{"compound": "Y2ScPdGa3Ge2", "space_group": "Amm2", "method": "r²SCAN", "maximum ρλ over the transport axes [×10⁻¹⁶ Ω m²]": 22.8}